Relaxed structures from a DFT study of these cases:
- an N dangling bond (backed by two Si) with added H near the interface of Si3N4 on the polar faces of GaN
- an N dangling bond (backed by two Si) near the interface of Si3N4 on the polar faces of GaN

They can include metastable forms and reference structures, such as a clean host or a free molecule. Learned potentials proposed many of the starting structures, and made any amorphous part.

A periodic cell (Ga75H21N146Si50), relaxed in r2SCAN:
292
Lattice="11.4786 0 0 -0.4415 11.4701 0 -0.2932 -0.2245 23.9293" pbc="T T T"
H 7.244 10.297 0.021
N 10.161 1.234 0.443
N 0.032 6.631 0.543
N 9.183 4.406 0.686
N 1.686 0.434 0.834
N 6.993 1.967 0.792
N 3.839 2.717 0.84
N 0.762 3.569 0.836
N 6.132 4.982 0.767
N 2.167 8.858 0.829
N 10.539 9.636 0.781
N 4.302 11.094 0.781
N 3.057 5.777 0.861
N 8.304 7.356 0.926
N 5.264 8.079 0.892
N 7.417 10.404 1.009
Ga 8.737 2.5 1.253
Ga 10.134 7.841 1.349
Ga 9.232 10.973 1.316
Ga 6.53 0.275 1.447
Ga 0.404 1.68 1.359
Ga 5.692 3.172 1.411
Ga 10.95 4.875 1.421
Ga 4.75 6.263 1.416
Ga 1.784 7.03 1.366
Ga 0.842 10.185 1.384
Ga 3.371 0.903 1.455
Ga 2.583 4.088 1.468
Ga 7.846 5.562 1.463
Ga 3.916 9.339 1.49
Ga 6.998 8.615 1.559
N 0.355 1.74 3.334
N 8.795 2.503 3.267
N 10.966 4.83 3.34
N 10.106 7.844 3.309
N 9.22 10.936 3.294
N 6.532 0.196 3.398
N 3.472 0.947 3.403
N 5.653 3.259 3.369
N 2.569 4.001 3.408
N 7.874 5.547 3.381
N 4.813 6.315 3.384
N 1.692 7.088 3.35
N 3.908 9.363 3.408
N 0.814 10.122 3.357
N 7.001 8.61 3.461
Ga 1.68 0.449 3.99
Ga 10.091 1.235 3.99
Ga 7.012 1.994 3.961
Ga 3.9 2.732 4.029
Ga 0.801 3.507 4
Ga 9.21 4.265 3.984
Ga 6.101 5.028 4.021
Ga 3.023 5.805 3.985
Ga -0.053 6.6 4.017
Ga 8.351 7.332 4.017
Ga 2.121 8.861 4.021
Ga 10.53 9.645 3.974
Ga 7.455 10.426 4.004
Ga 5.227 8.082 4.056
Ga 4.342 11.156 4.053
N 7.007 1.984 5.93
N 9.214 4.269 5.934
N 3.02 5.8 5.948
N 10.528 9.641 5.931
N 1.685 0.453 5.96
N 10.092 1.219 5.951
N 3.9 2.737 5.979
N 0.806 3.505 5.955
N 6.114 5.029 5.962
N -0.067 6.576 5.963
N 8.343 7.337 5.955
N 5.223 8.091 5.988
N 2.129 8.871 5.968
N 7.451 10.409 5.953
N 4.339 11.155 5.994
Ga 6.556 0.204 6.595
Ga 3.444 0.959 6.624
Ga 0.376 1.724 6.627
Ga 8.764 2.486 6.59
Ga 5.672 3.239 6.593
Ga 2.574 4.018 6.601
Ga 10.977 4.783 6.595
Ga 7.884 5.546 6.567
Ga 4.782 6.295 6.6
Ga 1.71 7.081 6.594
Ga 10.102 7.873 6.602
Ga 7.002 8.618 6.572
Ga 3.893 9.368 6.613
Ga 0.806 10.146 6.62
Ga 9.214 10.906 6.607
N 6.542 0.191 8.55
N 8.761 2.487 8.54
N 5.664 3.232 8.543
N 10.988 4.781 8.548
N 7.88 5.554 8.505
N 4.786 6.281 8.545
N 1.716 7.082 8.536
N 10.109 7.895 8.549
N 6.995 8.614 8.51
N 3.444 0.957 8.58
N 0.384 1.717 8.599
N 2.573 4.011 8.559
N 3.891 9.353 8.552
N 0.816 10.142 8.588
N 9.212 10.899 8.559
Ga 9.202 4.287 9.14
Ga -0.055 6.593 9.139
Ga 8.333 7.347 9.119
Ga 5.234 8.076 9.137
Ga 10.082 1.207 9.21
Ga 6.993 1.972 9.182
Ga 3.894 2.742 9.214
Ga 0.83 3.502 9.241
Ga 6.127 5.012 9.157
Ga 3.011 5.793 9.198
Ga 2.132 8.854 9.221
Ga 7.439 10.39 9.177
Ga 4.322 11.136 9.186
Ga 1.703 0.434 9.286
Ga 10.542 9.674 9.286
N 8.344 7.365 11.035
N 10.058 1.201 11.144
N 6.989 1.957 11.143
N 9.195 4.319 11.071
N 6.139 4.98 11.113
N 3.004 5.792 11.144
N -0.056 6.618 11.063
N 5.241 8.037 11.071
N 7.412 10.381 11.117
N 4.283 11.089 11.129
N 3.89 2.747 11.17
N 0.825 3.513 11.241
N 2.146 8.824 11.179
N 1.714 0.419 11.268
N 10.557 9.723 11.296
Ga 10.964 4.851 11.638
Ga 6.492 0.15 11.718
Ga 8.772 2.511 11.71
Ga 7.866 5.619 11.715
Ga 4.795 6.249 11.703
Ga 10.095 7.892 11.72
Ga 6.996 8.591 11.694
Ga 3.933 9.275 11.744
Ga 5.663 3.206 11.759
Ga 1.679 7.044 11.815
Ga 3.486 0.953 11.871
Ga 0.334 1.69 11.857
Ga 2.602 4.041 11.916
Ga 9.103 10.942 11.93
Ga 0.918 10.093 11.998
H 3.752 1.106 13.446
H 0.212 1.548 13.4
N 8.915 2.977 13.531
N 6.207 0.096 13.565
N 10.809 5.203 13.61
N 5.008 6.104 13.602
N 10.008 7.818 13.619
N 6.978 8.255 13.572
N 8.093 5.793 13.659
N 1.413 7.124 13.745
N 4.069 8.686 13.74
N 2.948 4.28 13.793
N 8.6 11.109 13.802
N 5.57 3.146 13.861
H 6.543 3.421 14.032
H 0.007 4.535 14.01
Si 9.179 4.596 14.006
N 1.575 9.81 13.963
Si 8.408 7.452 14.145
H 4.275 9.619 14.13
Si 5.505 7.611 14.187
Si 4.553 4.654 14.349
Si -0.208 6.856 14.264
H 9.343 10.763 14.42
H 0.459 2.645 14.451
Si 2.398 8.338 14.48
Si 5.625 1.352 14.588
Si 7.108 11.247 14.592
Si 8.698 2.278 15.071
N 0.567 3.398 15.143
Si 2.19 3.916 15.263
Si 0.907 10.586 15.26
N 7.277 1.446 15.36
N 1.511 0.799 15.508
N 9.104 4.054 15.692
N 10.691 10.6 15.704
N 3.361 2.742 15.848
N 8.477 7.888 15.849
N 4.667 0.476 15.897
N 5.715 7.675 15.897
N 6.626 10.234 15.904
N 10.116 1.832 15.978
N -0.404 6.781 16.011
N 4.707 4.834 16.085
Si 10.708 3.419 16.213
N 2.822 8.038 16.171
Si -0.118 0.754 16.281
Si 3.016 1.177 16.274
H 8.656 4.649 16.382
N 1.952 5.261 16.396
Si 7.052 8.642 16.417
Si 9.794 7.587 16.898
Si 4.398 7.934 16.895
N 1.323 10.033 16.909
Si 5.298 10.88 16.894
Si 4.527 3.344 16.984
H 6.397 2.044 17.072
Si 0.508 5.782 17.15
Si 3.45 5.404 17.202
Si -0.328 10.176 17.322
N 4.274 9.587 17.519
N 11.055 4.254 17.606
Si 2.543 9.171 17.609
N 5.685 2.369 17.73
H 6.818 6.041 17.831
N 2.594 1.358 17.925
N -0.128 0.3 18.016
N 10.319 8.902 17.955
N 9.396 6.434 18.09
N 4.079 6.703 18.099
N 7.094 8.784 18.142
N 6.861 0.136 18.178
N 3.489 4.01 18.198
H 2.047 0.617 18.338
N 0.612 6.755 18.591
H 8.701 2.146 18.806
Si 7.928 5.998 18.798
Si 2.67 2.734 18.936
Si 7.376 10.371 18.879
N 9.664 2.211 19.12
Si 10.059 3.894 19.066
Si 5.911 1.274 19.157
N 8.35 4.423 19.33
N 2.124 8.852 19.341
Si 10.376 0.679 19.422
Si 10.569 6.523 19.372
N 8.983 10.674 19.509
Si 6.506 8.136 19.708
Si 10.112 9.297 19.652
Si 4.284 6.282 19.825
Si 1.613 7.273 19.948
N 4.976 -0.063 19.954
N 1.29 3.029 19.959
N 3.808 2.305 20.125
N 10.932 4.986 20.075
N 5.431 4.903 20.167
N 7.497 6.866 20.244
N 2.572 5.863 20.273
N 9.899 7.772 20.326
N 4.9 7.93 20.27
N 6.643 9.761 20.315
N 6.401 2.476 20.371
Si 7.109 4.044 20.441
N 2.144 0.321 20.509
Si 1.128 4.656 20.615
N -0.021 9.886 20.602
Si 1.724 10.066 20.586
Si 3.776 0.743 20.799
Si 4.894 3.37 20.759
Si 4.784 9.74 20.805
N 10.994 0.93 21.143
Si 1.131 1.598 21.057
H -0.38 10.698 21.121
Si 8.693 7.374 21.475
H 0.17 8.235 21.525
N 0.708 7.369 21.564
N 3.141 9.879 21.68
Si 7.261 10.098 21.917
N 8.365 0.289 22.146
N 7.365 4.307 22.175
N 0.774 4.831 22.322
N 8.204 8.749 22.322
N 4.517 3.641 22.416
N 9.547 6.027 22.363
N 5.533 10.151 22.405
H 7.567 0.824 22.512
N 4.08 0.942 22.475
Si 9.806 1.258 22.505
N 1.679 2.306 22.536
N 10.123 3.035 22.519
H 5.496 6.122 22.567
Si -0.162 6.24 22.652
Si 8.97 4.397 22.841
Si 5.787 4.725 22.949
Si 3.43 2.408 23.05
Si 0.382 3.354 23.044
Si 4.053 10.83 22.962
H 1.931 8.63 23.736
H 10.174 9.396 23.689
H 7.955 7.283 23.845
H 5.009 7.907 23.801
